First-principles data

When nonpolar layered hexagonal GaN in which the layers are held flat, calcium substitutes for 12.5% of the cations and 4.17% of the nitrogen sites are left empty to compensate (no applied stress, one SQS realization with cell contents Ga42Ca6N46) is calculated with r2SCAN+rVV10, the volume per cation site is 23.15 Å³ and the c/a ratio is 1.383.

When wurtzite Ga0.75Sc0.25N with In on 8.33% of the cation sites (stress-free, one quasi-random Ga32Sc12In4N48 cell, lowest unconstrained path found for polarization reversal in 48 formula units) is calculated with r2SCAN+rVV10, the volume per cation site (at the transition state) is 25.10 Å³, the c/a ratio (at the transition state) is 1.593 and the calculated band gap (at the transition state) is 2.31 eV.

We ran r2SCAN+rVV10 on (Ca, Ta)-codoped w-GaN with Ca on 4.17% and Ta on 2.08% of cation sites (no applied stress, one quasirandom Ga45Ca2TaN48 supercell, single-domain homogeneous reversal by way of the h-BN-type structure) and found that its volume per cation site (at the transition state) is 22.60 Å³, its c/a ratio (at the transition state) is 1.403 and its calculated band gap (at the transition state) is 1.79 eV.

When wurtzite AlN with Si on 6.25% of the cation sites and compensating vacancies on 2.08% of the cation sites ((0001) film at -2% biaxial strain, one quasi-random Al44Si3N48 cell) is calculated with r2SCAN+rVV10, the volume per cation site is 19.99 Å³, the c/a ratio is 1.655, the mean internal parameter u is 0.3762 and the mean in-plane stress (positive if tensile) is -10.3 GPa.

We ran r2SCAN+rVV10 on orthorhombic Pca21 ZrO2 in which Y takes 12.5% of the metal sites by filling one adjacent metal plane after another normal to the a axis and 3.12% of the O atoms are removed to balance the charge (unstressed, Zr28Y4O62 simulation cell, uniform polarization switching through a tetragonal intermediate structure) (remark: the polar phase is strongly distorted; includes an atom's hop to another site) and found that its volume per cation site (at the transition state) is 34.28 Å³ and its calculated band gap (at the transition state) is 4.36 eV.

When layered hexagonal phase of GaN with zirconium on 18.8% of the cation sites and a compensating cation-vacancy concentration of 6.25% of those sites, constrained to stay flat (no applied stress, one SQS realization with cell contents Ga36Zr9N48) is calculated with r2SCAN+rVV10, the volume per cation site is 23.36 Å³ and the c/a ratio is 1.403.

We ran r2SCAN+rVV10 on polar orthorhombic ZrO2 doped with 6.25% Si (cation-site basis), dopant-ordered by filling adjacent cation planes perpendicular to the Pca2_1 c axis in turn (Zr30Si2O64 periodic cell, no epitaxial constraint, relaxed lattice) and found that its volume per cation site is 33.82 Å³ and its mean polar displacement of the anions from their fluorite sites is 0.253 Å.

When polar orthorhombic (Pca21) ZrO2 with Ba on 3.12% of the cation sites and compensating vacancies on 1.56% of the O sites (no applied stress, one SQS realization with cell contents Zr31BaO63) is calculated with r2SCAN+rVV10, the volume per cation site is 34.22 Å³ and the mean polar displacement of the anions from their fluorite sites is 0.291 Å.

We ran r2SCAN+rVV10 on ZrO2:Si (Pca2₁, Si on 3.12% of cation sites) (σ = 0, one Zr31SiO64 SQS supercell, coherent polarization reversal with polar/spacer layer exchange) and found that its volume per cation site (at the transition state) is 33.95 Å³ and its calculated band gap (at the transition state) is 4.54 eV.

When Y-doped wurtzite Al0.75Sc0.25N with Y on 2.08% of cation sites (no applied stress, one quasirandom Al35Sc12YN48 supercell, single-domain homogeneous reversal by way of the h-BN-type structure) is calculated with r2SCAN+rVV10, the volume per cation site (at the transition state) is 21.66 Å³, the c/a ratio (at the transition state) is 1.289 and the calculated band gap (at the transition state) is 2.26 eV.

When tetragonal (P42/nmc) HfO2 with Y on 6.25% of the cation sites and compensating vacancies on 1.56% of the O sites (clamped to the polar phase's (111) plane at -2% biaxial strain, in its own lowest orientation, one quasi-random Hf30Y2O63 cell) is calculated with r2SCAN+rVV10 (remark: the tetragonal cell is distorted, and is tetragonal only on average), the volume per cation site is 33.43 Å³ and the mean in-plane stress (positive if tensile) is -1.4 GPa.

When Pca2_1 HfO2:(Gd,Ti) with 6.25% Gd and 3.12% Ti on the cation sublattice and 1.56% charge-compensating V_O on the O sublattice (σ = 0, one Hf29Gd2TiO63 SQS supercell, coherent polarization reversal with polar/spacer layer exchange) is calculated with r2SCAN+rVV10 (remark: another path to the same state is lower; 4f levels left out), the volume per cation site (at the transition state) is 35.56 Å³ and the calculated band gap (at the transition state) is 3.59 eV.

When (Mg, Si)-codoped w-GaN with Mg on 4.17% and Si on 4.17% of cation sites (no applied stress, one quasirandom Ga44Mg2Si2N48 supercell, single-domain homogeneous reversal by way of the h-BN-type structure) is calculated with r2SCAN+rVV10, the volume per cation site (at the transition state) is 21.99 Å³, the c/a ratio (at the transition state) is 1.410 and the calculated band gap (at the transition state) is 1.93 eV.

When Hf0.5Zr0.5O2:Ce (Pca2₁, Ce on 3.12% of cation sites) (zero stress, one Zr16Hf15CeO64 SQS supercell, coherent switching, oxygen moving across the cation planes, Pbcm pathway) is calculated with r2SCAN+rVV10, the volume per cation site (at the transition state) is 32.91 Å³ and the calculated band gap (at the transition state) is 2.49 eV.

When antipolar orthorhombic (Pbca) ZrO2 with Ga on 3.12% of the cation sites and Nb on 3.12% of the cation sites (stress-free, one quasi-random Zr30GaNbO64 cell) is calculated with r2SCAN+rVV10, the volume per cation site is 33.39 Å³.

We ran r2SCAN+rVV10 on La-doped wurtzite AlN with La on 16.7% of cation sites ((0001) layer, -3% biaxial strain, one quasi-random Al40La8N48 structure, lowest polarization-inversion path found with no constraint on the path, 48 formula units) and found that its volume per cation site (at the transition state) is 23.01 Å³, its c/a ratio (at the transition state) is 1.704 and its calculated band gap (at the transition state) is 2.70 eV.

When orthorhombic antipolar Hf0.5Zr0.5O2 (space group No. 61, Pbca) containing indium on 12.5% and niobium on 12.5% of its cation sites (no applied stress, one SQS realization with cell contents Hf12Zr12In4Nb4O64) is calculated with r2SCAN+rVV10, the volume per cation site is 33.09 Å³.

We ran r2SCAN+rVV10 on HfO2:Zr (Pca2₁, Zr on 75% of cation sites) (zero stress, one Zr24Hf8O64 SQS supercell, best unconstrained minimum-energy path found for switching 32 f.u.) and found that its volume per cation site (at the transition state) is 33.78 Å³ and its calculated band gap (at the transition state) is 4.75 eV.

We ran r2SCAN+rVV10 on HfO2 in the polar orthorhombic phase (space group Pca2_1, No. 29) with uncompensated V_O on 4.69% of O sites (unstressed, Hf32O61 simulation cell, polarization switching of 32 f.u. along the lowest unconstrained path identified) (remark: the saddle is unconfirmed) and found that its volume per cation site (at the transition state) is 32.55 Å³ and its calculated band gap (at the transition state) is 1.45 eV.

When Sc-doped wurtzite AlN with Sc on 41.7% of cation sites ((0001)-oriented film at +2% biaxial strain, single Al28Sc20N48 special quasirandom structure) is calculated with r2SCAN+rVV10, the volume per cation site is 23.61 Å³, the c/a ratio is 1.420, the mean internal parameter u is 0.4192 and the mean in-plane stress (positive if tensile) is 3.6 GPa.

When wurtzite ZnO doped with 50% Mg on the cation sites, with the dopants aligned in continuous columns along the c axis (Zn24Mg24O48 periodic cell, no epitaxial constraint, relaxed lattice) is calculated with r2SCAN+rVV10, the volume per cation site is 23.44 Å³, the c/a ratio is 1.581 and the mean internal parameter u is 0.3853.

We ran r2SCAN+rVV10 on tetragonal (P42/nmc) ZrO2 with Ba on 6.25% of the cation sites and compensating vacancies on 3.12% of the O sites (clamped to the polar phase's (001) plane at -2% biaxial strain, in its own lowest orientation, one quasi-random Zr30Ba2O62 cell) (remark: the tetragonal cell is distorted, and is tetragonal only on average) and found that its volume per cation site is 34.06 Å³ and its mean in-plane stress (positive if tensile) is -5.0 GPa.

When Hf0.5Zr0.5O2:Sn (Pca2₁, Sn on 12.5% of cation sites) (zero stress, one Hf14Zr14Sn4O64 SQS supercell, coherent switching path through the t-phase) is calculated with r2SCAN+rVV10 (remark: the tetragonal structure is no minimum here, so the path may pass by others), the volume per cation site (at the transition state) is 33.48 Å³ and the calculated band gap (at the transition state) is 4.27 eV.

We ran r2SCAN+rVV10 on antipolar o-ZrO2 (Pbca) with Ce substituted at 6.25% of the cation sites (film constrained in plane to the (111) net of the polar phase, biaxially strained by +3%, own lowest-energy orientation, alloy modeled by one Zr30Ce2O64 SQS) and found that its volume per cation site is 35.34 Å³ and its mean in-plane stress (positive if tensile) is 10.2 GPa.